At the LDA level, Lu2ZrTiO7 [Imma] (remark: doubtful: it includes the strain energy of another functional's geometry) shows a Lu₂Ti₂O₇–Lu₂Zr₂O₇ mixing energy (Fd3̄m endmembers as reference) of 2.218 meV per atom.